Task: estimate the rev-vdW-DF2 result for an ordered monolayer of the amine C10H6F17N (R-NH2 → RNH2*, R = 1H,1H,2H,2H-perfluorodecyl) on clean Pd(111) (1-molecule cell, 3.81 molecules/nm²) (remark: r2SCAN+rVV10's magnetism here may be an artefact).
Answer: number of gauche bonds in the tails 0 per cell, mean number of bonds to the surface 1 per molecule and bond length from the molecule's N to the surface's Pd 2.19 Å

Task: estimate the rev-vdW-DF2 result for an ordered monolayer of the thiol C12H26S (R-SH → RS* + ½ H2, R = dodecyl) on clean TiC(100) surface (2-molecule cell, 4.29 molecules/nm²).
Answer: number of gauche bonds in the tails 0 per cell, mean number of bonds to the surface 2.5 per molecule, bond length from the molecule's S to the surface's C 1.81 Å and mean bond length from the molecule's S to the surface's Ti 2.59 Å

Task: estimate the rev-vdW-DF2 result for an ordered monolayer of the aminosilane C15H36N2Si (O-H* + R-SiMe2(NMe2) → O-SiMe2R* + HNMe2, R = 11-aminoundecyl) on OH-covered (0001) face of α-Al2O3 bearing 15.3 bridging OH groups per square nanometre (2-molecule cell, 2.56 molecules/nm²).
Answer: number of gauche bonds in the tails 0 per cell, mean number of bonds to the surface 1 per molecule and mean bond length from the molecule's Si to the surface's O 1.68 Å

Q: What does rev-vdW-DF2 give for an ordered monolayer of the phosphonic acid C6H6F9O3P (R-PO(OH)2 → RPO3H* + H*, R = 1H,1H,2H,2H-perfluorohexyl, H* on a surface anion) on HfO2(001) (monoclinic, clean surface) (1-molecule cell, 3.79 molecules/nm²)?
A: The number of gauche bonds in the tails is 0 per cell, the mean number of bonds to the surface is 3 per molecule and the mean bond length from the molecule's O to the surface's Hf is 2.30 Å.

Q: What does rev-vdW-DF2 give for an ordered monolayer of the carboxylic acid C9H18O2 (R-COOH → RCOO* + H*, R = octyl, H* on a surface anion) on uncoated rutile-phase SnO2(110) (2-molecule cell, 3.11 molecules/nm²) (remark: sensitive to the slab's thickness)?
A: The number of gauche bonds in the tails is 0 per cell, the mean number of bonds to the surface is 1.5 per molecule and the mean bond length from the molecule's O to the surface's Sn is 2.15 Å.

Task: estimate the rev-vdW-DF2 result for an ordered monolayer of the alcohol C12H26O (R-OH → RO* + H*, R = dodecyl, H* on a surface anion) on bare w-ZnO(10-10) (3-molecule cell, 4.47 molecules/nm²) (remark: protons moved, so the layer isn't quite the equation's product).
Answer: number of gauche bonds in the tails 0 per cell, mean number of bonds to the surface 1 per molecule and mean bond length from the molecule's O to the surface's Zn 1.96 Å

Task: estimate the rev-vdW-DF2 result for an ordered monolayer of the phosphonic acid C8H19O3P (R-PO(OH)2 → RPO3H* + H*, R = octyl, H* on a surface anion) on bare RuO2(110) (2.55 molecules per nm², 1 per cell) (remark: r2SCAN+rVV10's magnetism here may be an artefact; without spin, though the layer may be magnetic).
Answer: number of gauche bonds in the tails 0 per cell, mean number of bonds to the surface 2 per molecule and mean bond length from the molecule's O to the surface's Ru 2.08 Å

Q: What does rev-vdW-DF2 give for an ordered monolayer of the phosphonic acid C18H39O3P (R-PO(OH)2 → RPO3H* + ½ H2, R = octadecyl) on clean Ru(0001) (1-molecule cell, 3.17 molecules/nm²)?
A: The number of gauche bonds in the tails is 0 per cell, the mean number of bonds to the surface is 3 per molecule and the mean bond length from the molecule's O to the surface's Ru is 2.24 Å.

Q: What does rev-vdW-DF2 give for an ordered monolayer of the thiol C11H22S (R-SH → RS* + ½ H2, R = undec-10-enyl) on clean Ag(111) (2-molecule cell, 3.97 molecules/nm²) (remark: without the metal adatoms that real thiolates bind)?
A: The number of gauche bonds in the tails is 0 per cell, the mean number of bonds to the surface is 2.5 per molecule and the mean bond length from the molecule's S to the surface's Ag is 2.59 Å.

Q: What does rev-vdW-DF2 give for an ordered monolayer of the phosphonic acid C11H23O3P (R-PO(OH)2 → RPO3H* + H*, R = undec-10-enyl, H* on a surface anion) on bare monoclinic ZrO2(-111) (2.25 molecules per nm², 1 per cell) (remark: protons moved, so the layer isn't quite the equation's product)?
A: The number of gauche bonds in the tails is 0 per cell, the mean number of bonds to the surface is 3 per molecule and the mean bond length from the molecule's O to the surface's Zr is 2.18 Å.

Q: What does rev-vdW-DF2 give for an ordered monolayer of the alkyne C14H26 (R-C≡CH → RCC* + ½ H2, R = dodecyl) on bare Rh(111) (4.6 molecules per nm², 2 per cell)?
A: The number of gauche bonds in the tails is 0 per cell, the mean number of bonds to the surface is 5.5 per molecule and the mean bond length from the molecule's C to the surface's Rh is 2.12 Å.

Task: estimate the rev-vdW-DF2 result for an ordered monolayer of the alcohol C10H5F17O (R-OH → RO* + H*, R = 1H,1H,2H,2H-perfluorodecyl, H* on a surface anion) on uncoated rutile-phase TiO2(110) (2-molecule cell, 2.09 molecules/nm²) (remark: sensitive to the slab's thickness).
Answer: number of gauche bonds in the tails 0 per cell, mean number of bonds to the surface 1 per molecule and mean bond length from the molecule's O to the surface's Ti 1.80 Å

Q: What does rev-vdW-DF2 give for an ordered monolayer of the carboxylic acid C9H18O2 (R-COOH → RCOO* + ½ H2, R = octyl) on bare Al(111) (4.84 molecules per nm², 1 per cell)?
A: The number of gauche bonds in the tails is 0 per cell, the mean number of bonds to the surface is 2 per molecule and the mean bond length from the molecule's O to the surface's Al is 1.92 Å.

Task: estimate the rev-vdW-DF2 result for an ordered monolayer of the carboxylic acid C12H25NO2 (R-COOH → RCOO* + ½ H2, R = 11-aminoundecyl) on clean Au(111) (2-molecule cell, 3.92 molecules/nm²) (remark: without the herringbone reconstruction).
Answer: number of gauche bonds in the tails 0 per cell, mean number of bonds to the surface 2 per molecule and mean bond length from the molecule's O to the surface's Au 2.25 Å

Task: estimate the rev-vdW-DF2 result for an ordered monolayer of the sulfonic acid C4H10O3S (R-SO3H → RSO3* + H*, R = butyl, H* on a surface anion) on clean hexagonal La2O3(0001) (2-molecule cell, 3.74 molecules/nm²) (remark: includes a rearrangement of the surface).
Answer: number of gauche bonds in the tails 0 per cell, mean number of bonds to the surface 4 per molecule and mean bond length from the molecule's O to the surface's La 2.83 Å

Q: What does rev-vdW-DF2 give for an ordered monolayer of the alkyne C14H26 (R-C≡CH → RCC* + ½ H2, R = dodecyl) on clean Pt(111) (1-molecule cell, 3.75 molecules/nm²)?
A: The number of gauche bonds in the tails is 0 per cell, the mean number of bonds to the surface is 4 per molecule and the mean bond length from the molecule's C to the surface's Pt is 2.08 Å.

Task: estimate the rev-vdW-DF2 result for an ordered monolayer of the amine C10H6F17N (R-NH2 → RNH2*, R = 1H,1H,2H,2H-perfluorodecyl) on bare Ir(111) (2.24 molecules per nm², 1 per cell).
Answer: number of gauche bonds in the tails 0 per cell, mean number of bonds to the surface 1 per molecule and bond length from the molecule's N to the surface's Ir 2.18 Å